RPBE run on Al segregant at the O-terminated Rh(111)/SiO2(0001) coincidence interface (SiO2 as α-quartz), 0.81 nm² of interface per solute atom, surface cell ratio 13:4, relative rotation 13.9°, residual SiO2 strain -1.5% / -1.5% (remark: not checked against measurements; an idealized interface, with no sites tried inside the SiO2; may depend strongly on the coverage) finished: ΔE_seg for the most stable segregation site, bulk Rh substitutional reference (negative = attractive) = -2.55 eV
LAK on r2SCAN geometries run on amorphous 1:2:1 indium-gallium-zinc oxide, In atom (neighbours O at 2.09, 2.10, 2.11, 2.20 and 2.26 Å; nearest metal In at 3.24 Å; 5.76 Å from the defect) at an O vacancy holding one H (charge 0; as H on metal; the missing O was bonded to 2 Ga and 1 Zn; nearest metals Ga at 1.7 Å, Ga at 1.9 Å, Zn at 2.6 Å, Ga at 3.0 Å and Ga at 3.2 Å) (remark: a learned potential made the glass; it may ionize in a larger cell; this form is never the stable one in HSE06) finished: s-projected atomic spin population (PAW sphere) = 0.006 electrons, p component of the local spin magnetization in the PAW sphere = 0.002 electrons, d-orbital spin population in the atom's PAW sphere = 0.001 electrons
r2SCAN on HSE06 geometries run on 3C-SiC (F-43m), Mo on Si's site, 3C polytype, charge 0, spin 1, about Td symmetry, nucleus: C with 3 Si at 1.87 Å and 1 Mo at 2.03 Å, 2.03 Å from the atom with the most spin, mean of 4 alike (remark: in a test radical the isotropic part was over 25% off the all-electron value) finished: isotropic HFCC for ¹³C = -9.86 MHz, dipolar part of the ¹³C hyperfine interaction, (A∥ − A_iso)/2 = -0.26 MHz
r2SCAN run on amorphous 2:1:3 indium-gallium-zinc oxide, O atom (bonded to 3 In and 1 Zn; 2.99 Å from the defect) at interstitial H (charge +1; as a hydroxyl; nearest metals In at 2.5 Å, In at 2.7 Å, In at 2.8 Å, Zn at 2.9 Å and Zn at 3.1 Å) (remark: not checked against measurements; a learned potential made the glass; without the cell's charged background, about 0.2 eV higher per unit of positive charge; with the core hole its sign may differ) finished: initial-state O 1s binding energy relative to the average for oxygen in the defect-free film = 0.18 eV, O 1s binding energy shift in the initial-state approximation, relative to the same atom without the defect = 0.24 eV